[r2SCAN+rVV10] α-cristobalite SiO2(101) slab bearing 4.9 single silanols (≡Si-OH) per square nanometer of surface, band of the O-H stretch of OH bonded to Hf (one mode per cell) at the reacting site after the step Hf-O-H* + AlMe3 → Hf-O-AlMe2* + CH4 (earlier: HfCl4 binds at O-H and loses Cl as HCl, then H2O replaces the grafted group's Cl with OH, releasing HCl (three times)), in-plane cell area of 1.6 nm² (remark: not checked against measurements; the product may have lower forms): per-cell infrared absorption intensity for light polarized normal to the surface = 32 km/mol
[r2SCAN+rVV10] pristine Mo(110), band of the antisymmetric deformation of CH3 bonded to C (one mode per cell) at the reacting site before the step Et* + H* → C2H6 (earlier: C2H6 dissociates at a bond to H), in-plane cell area of 1.1 nm² (remark: not checked against measurements): per-cell infrared absorption intensity for light polarized normal to the surface = 0.0 km/mol
[DFT-PBEsol] hydroxylated α-Al2O3(0001), with 15.3 bridging OH per nm², band of the O-H stretch of hydrogen-bonded OH bonded to two Al (the lower in wavenumber of 2 such; 2 modes per cell) at the reacting site before the step O-SiMe3* + TiCl4 → O-TiCl3* + SiMe3Cl (earlier: SiMe3(NMe2) binds at O-H and loses NMe2 as HNMe2), 1.4 nm² cell (remark: not checked against measurements; rough, from few k-points): I_IR per cell (in-plane, x + y) = 1400 km/mol
[DFT-PBEsol] Si(111) with each topmost Si atom capped by a single Cl, band of the Si-Cl stretch of Cl bonded to Si (one mode per cell), in-plane cell area of 1.2 nm² (remark: not checked against measurements): per-cell infrared absorption intensity for light polarized normal to the surface = 71 km/mol
[rev-vdW-DF2] amorphous Si2N2O with 1.7 NH2/nm², 3.4 OH/nm² and 3.4 NH/nm², band of the O-H stretch of OH bonded to Si (one mode per cell), in-plane cell area of 1.2 nm² (remark: not checked against measurements; one small patch, and a learned potential made the glass): per-cell infrared absorption intensity for light polarized normal to the surface = 3.1 km/mol
[DFT-PBEsol] pristine Ru(0001), band of the wag of CH2 bonded to C and Ru (one mode per cell) at the reacting site after the step Pt(MeCp)Me3 → C9H15Pt* + H* (Pt(MeCp)Me3 dissociates at a C-H bond of the ring's methyl), in-plane cell area of 1.0 nm² (remark: not checked against measurements; the product may have lower forms): per-cell infrared absorption intensity for light polarized normal to the surface = 3.3 km/mol
[rev-vdW-DF2] bare Ge(100), with buckled dimers (p(2×2)), band of the Hf-N stretch of N bonded to two C, Ge and Hf (mixed with the skeletal bend at N bonded to two C, Ge and Hf; skeletal bend at Ge bonded to three Ge and N; one mode per cell) at the reacting site after the step Hf(NMe2)4 → Hf(NMe2)3* + NMe2*, 1.3 nm² cell (remark: not checked against measurements; the product may have lower forms): per-cell infrared absorption intensity for light polarized normal to the surface = 0.6 km/mol
[DFT-PBEsol] pristine Co(0001), band of the Mo-O stretch of O bonded to Co and Mo (one mode per cell) at the reacting site after the step MoO2Cl2 → MoO2Cl* + Cl*, in-plane cell area of 0.8 nm² (remark: not checked against measurements; the product may have lower forms): per-cell infrared absorption intensity for light polarized normal to the surface = 1.3 km/mol
[rev-vdW-DF2] bare W(110), band of the C-O stretch of O bonded to C and W (mixed with the antisymmetric deformation of CH3 bonded to C; the higher in wavenumber of 2 such; one mode per cell) at the reacting site after the step Ru(dmbd)(CO)3 → Ru(dmbd)(CO)2* + CO* (dmbd = 2,3-dimethylbutadiene), 1.1 nm² cell (remark: not checked against measurements; the product may have lower forms): per-cell infrared absorption intensity for light polarized normal to the surface = 7.2 km/mol
[DFT-PBEsol] β-Si3N4(0001) with surface densities of 6.0 nm⁻² for NH2 and 6.0 nm⁻² for NH, band of the wag of CH2 bonded to two C (one mode per cell) at the reacting site after the step N-H* + Si(nPr)(OMe)3 → N-Si(nPr)(OMe)2* + MeOH, in-plane cell area of 1.5 nm² (remark: not checked against measurements; the product may have lower forms; rough, from few k-points): I_IR per cell (in-plane, x + y) = 12 km/mol
[r2SCAN+rVV10] amorphous InGaZnO4 with 6.9 OH/nm², band of the Si-O stretch of O bonded to Ga and Si (mixed with the Ga-O stretch of O bonded to Ga and Si; one mode per cell) at the reacting site before the step O-SiH3* + H2O → O-SiH2(OH)* + H2 (earlier: SiH3(NiPr2) binds at O-H and loses NiPr2 as HNiPr2), in-plane cell area of 1.2 nm² (remark: not checked against measurements; one small patch, and a learned potential made the glass): per-cell infrared absorption intensity for light polarized normal to the surface = 32 km/mol
[rev-vdW-DF2] hydroxylated monoclinic HfO2(-111), with 2.3 terminal OH and 2.3 bridging OH per nm², band of the O-H stretch of OH bonded to Hf (one mode per cell) at the reacting site before the step OH* + MeSO3H → O3SMe* + H2O, 1.3 nm² cell (remark: not checked against measurements): per-cell infrared absorption intensity for light polarized normal to the surface = 12 km/mol